[HSE06, of the electrons alone, at long wavelengths] NaSCN (space group R3m, No. 160): birefringence magnitude = 0.360, refraction index = 1.587